PaN (100) (Fm-3m) deposited on BP (110) (F-43m) by r²SCAN+rVV10 → shortest nearest-neighbour distance across the interface 2.57 Å, interface dipole potential -2.67 eV